Calculated properties

Crystal, Symmetry, Case, Method, Result
Cd4SSe2Te, "Pma2, orthorhombic", "In dopant on a Cd site (In_{Cd}) (next to 1 S, 1 Se and 2 Te), 1 out of 16", r2SCAN, length of lattice vector a 8.767 Å; unit-cell edge length b 8.781 Å; c 6.180 Å; average distance from the dopant site to its 4 nearest neighbors 2.722 Å; relative change in volume per atom 1.134 %
BaV2O6, "C222, orthorhombic", "S dopant on an O site (S_{O}) (site 1 of 5), 1 out of 18", PBEsol, length of lattice vector a 8.887 Å; unit-cell edge length b 13.24 Å; c 7.825 Å; average distance from the dopant site to its 2 nearest neighbors 2.190 Å; relative change in volume per atom 9.672 %